Simulation summary

Nb4W5Co (P4/mmm) by PBEsol => net magnetic moment 0.13 μB per atom
AsTe2 (C2/m), uniaxial strain ε = -3% along [100] by SCAN+rVV10 (remark: doubtful: the gap is so narrow that the bands may be crossed or inverted) => computed band gap 0.11 eV
ordered Sn0.5Ge0.5O2 (I-4) by vdW-DF2 => shear modulus (Hill average) 8.28 GPa, Young's modulus (Hill average) 21.82 GPa, elastic constant C11 38.28 GPa, elastic constant C12 3.80 GPa, elastic constant C13 17.86 GPa
C40 titanium disilicide (P6222), -2% equibiaxial strain in (10-10) by HSE06 => density of states within about 0.2 eV of the Fermi level 0.303 states/eV per atom, energy relative to the unstrained cell 15.29 meV/atom, mean in-plane stress, positive in tension -9.270 GPa
PtRhNiAl3 (P4mm), +2.4% uniaxial strain along [110], other dimensions held by r2SCAN => density of states within about 0.2 eV of the Fermi level 0.375 states/eV per atom, energy relative to the unstrained cell 6.984 meV/atom, uniaxial stress, positive in tension 6.887 GPa
Ag3In2 (Fddd) by r2SCAN => volume 20.1 Å³ per atom
Cu3AsSeS3 (Aem2) by MACE-MPA-0 (machine-learned potential) => formation energy -0.19 eV per atom
ZrCu6Al (P4/mmm) by PBEsol (remark: without LO-TO splitting) => highest zone-center phonon frequency 297 cm⁻¹
Hf4Fe4Cu2Rh2AlIn3 (Fmm2), -1% equibiaxial strain in (001) by CHGNet 0.3.0 (machine-learned potential) => volume 15.7 Å³ per atom
VCr2CoRh4 (I4/mmm), external pressure of 1.5 GPa by SOGGA11 => density of states within about 0.2 eV of the Fermi level 1.183 states/eV per atom, spin polarisation near the Fermi level 28.78 %, largest spin moment on one atom 0.968 μB
α-germanium selenide (Pnma), external pressure of 2 GPa by SCAN (remark: doubtful: it includes the strain energy of another functional's geometry) => enthalpy relative to the rocksalt structure 15.01 meV/atom
Cs2LiRhF6 (P-3m1), +2% uniaxial strain along [11-20], other dimensions held by EV93 (remark: doubtful) => mean electron effective mass 7.39 electron masses
C6H12N2O8 (P-1) by rVV10 (remark: doubtful) => hole mass (harmonic mean over directions) 3.121 m_e
NaCaCoH6 (F-43m) by r2SCAN => computed smallest direct gap 2.489 eV
Sc4PtNi2Al (R-3m), (0001) plane strained biaxially by -1.5%, remaining dimensions unchanged by r2SCAN => mean distance to the nearest neighbour 2.718 Å, shortest distance from Sc to its first shell of neighbours 2.666 Å, longest distance from Sc to its first shell of neighbours 3.188 Å
In3Ga2As2Sb3 (C2) by PET-MAD-S 1.6 (machine-learned potential) => elastic Debye temperature 230.7 K